{"compound": "V₃S₄Se₂", "space_group": "P3m1, #156", "system": "at the lattice parameters of Sn₃S₄Se₂", "method": "r²SCAN+D3(BJ)", "density of states N(E) averaged over approximately EF ± 0.2 eV [states/eV per atom]": 0.782, "spin polarisation in the vicinity of the Fermi level [%]": 85.64, "maximum site-projected spin moment [μ_B]": 1.504}
{"compound": "ordered Al₀.₅In₀.₅Pt", "space_group": "Pmm2, #25", "method": "HISS", "density of states N(E) averaged over approximately EF ± 0.2 eV [states/eV per atom]": 0.254, "mean magnitude of the group velocity on the Fermi surface [10⁵ m/s]": 9.816}
{"compound": "TaRh₂Zn", "space_group": "P4/mmm, #123", "method": "vdW-DF2", "density of states N(E) averaged over approximately EF ± 0.2 eV [states/eV per atom]": 0.867, "mean magnitude of the group velocity on the Fermi surface [10⁵ m/s]": 4.047, "Hill-averaged shear modulus GH [GPa]": 37.93, "VRH-averaged elastic modulus E [GPa]": 104.5, "elastic modulus C11 [GPa]": 176.9, "elastic modulus C12 [GPa]": 122.0}
{"compound": "Sr₂MgAl", "space_group": "R3m, #160", "method": "DFT-PBEsol", "density of states N(E) averaged over approximately EF ± 0.2 eV [states/eV per atom]": 0.918, "mean magnitude of the group velocity on the Fermi surface [10⁵ m/s]": 3.053, "Hill-averaged shear modulus GH [GPa]": 10.46, "VRH-averaged elastic modulus E [GPa]": 25.70, "elastic modulus C11 [GPa]": 52.88, "elastic modulus C12 [GPa]": 11.79}
{"compound": "TiHfGa6", "space_group": "P4/mmm", "system": "on the lattice of ScHfGa6", "method": "DFT-r2SCAN", "remark": "doubtful", "density of states N(E) averaged over approximately EF ± 0.2 eV [states/eV per atom]": 0.520}
{"compound": "NbW₃TiC₅", "space_group": "P3m1, #156", "method": "WC", "density of states N(E) averaged over approximately EF ± 0.2 eV [states/eV per atom]": 0.505, "maximum site-projected spin moment [μ_B]": 0.000, "spin polarisation in the vicinity of the Fermi level [%]": 15.56}
{"compound": "CrS", "space_group": "P63/mmc", "method": "DFT-HSE06", "remark": "not the ground state", "density of states N(E) averaged over approximately EF ± 0.2 eV [states/eV per atom]": 0.262, "spin polarisation in the vicinity of the Fermi level [%]": 99.99, "maximum site-projected spin moment [μ_B]": 3.807, "lab value": "CrS (C2/c): ordered moment 3.4 μB (for Cr, 77 K)"}
{"compound": "Ba₂CuNiGe₆", "space_group": "Amm2, #38", "system": "at the lattice parameters of Ba₂CuAgGe₆", "method": "DFT-HSE06", "density of states N(E) averaged over approximately EF ± 0.2 eV [states/eV per atom]": 0.295}
{"compound": "ordered Zr₀.₅Ti₀.₅Te₂", "space_group": "C2/m, #12", "system": "3 GPa", "method": "rVV10", "density of states N(E) averaged over approximately EF ± 0.2 eV [states/eV per atom]": 0.405}
{"compound": "In₃Ge", "space_group": "I4/mmm, #139", "method": "DFT-PBEsol", "remark": "doubtful", "density of states N(E) averaged over approximately EF ± 0.2 eV [states/eV per atom]": 0.446}
{"compound": "copper germanium telluride", "space_group": "Imm2, #44", "method": "DFT (LDA)", "density of states N(E) averaged over approximately EF ± 0.2 eV [states/eV per atom]": 0.173}
{"compound": "TiPdIn", "space_group": "P63/mmc", "system": "on the lattice of TiPdAl", "method": "SCAN+rVV10", "density of states N(E) averaged over approximately EF ± 0.2 eV [states/eV per atom]": 0.598}
{"compound": "ZrNb₄", "space_group": "C2/m, #12", "system": "at the lattice parameters of TiNb₄", "method": "WC", "density of states N(E) averaged over approximately EF ± 0.2 eV [states/eV per atom]": 1.534}
{"compound": "YScIrNi", "space_group": "F4̄3m, #216", "method": "DFT-HSE06", "density of states N(E) averaged over approximately EF ± 0.2 eV [states/eV per atom]": 0.432, "mean magnitude of the group velocity on the Fermi surface [10⁵ m/s]": 7.309}
{"compound": "Zr₃NiIn₂", "space_group": "P3̄m1, #164", "method": "DFT-PBEsol", "density of states N(E) averaged over approximately EF ± 0.2 eV [states/eV per atom]": 1.092, "spin polarisation in the vicinity of the Fermi level [%]": -7.67, "maximum site-projected spin moment [μ_B]": 0.105}
{"compound": "Ca₂Au₃", "space_group": "P3̄m1, #164", "method": "MS1", "density of states N(E) averaged over approximately EF ± 0.2 eV [states/eV per atom]": 0.340}